Computed values

| Crystal | Theory | Remark | RI at 1550 nm |
|---|---|---|---|
| a-Se₆₆Si₁₉Ga₁₅ | r2SCAN with HSE06's shift | a learned potential made the glass | 2.231 |